First-principles data

amorphous SiO2 surface with an OH density of 4.1 nm⁻², RuO4 adsorbed on a full inhibitor layer of trimethoxy(phenyl)silane (bound by SiPh(OMe)3 + H* → SiC8H11O2* + CH4O; 2.1 per nm²), less one molecule per cell,, slab cell with a surface area of 1.45 nm²
functional: transition-state theory on optB88-vdW//r2SCAN+rVV10
remark: not checked against measurements; one patch of a glass that a learned potential made; the reference layer relaxed to a lower form; the slab has a lower form; with estimated vibrations
activation energy for molecular desorption from the Arrhenius equation at 250 °C: 0.56 eV
log10 of the rate constant for non-dissociative desorption in s⁻¹ at 150 °C: 8.7
log10 of the rate constant for non-dissociative desorption in s⁻¹ at 250 °C: 10.0
log10 of the rate constant for non-dissociative desorption in s⁻¹ at 350 °C: 10.8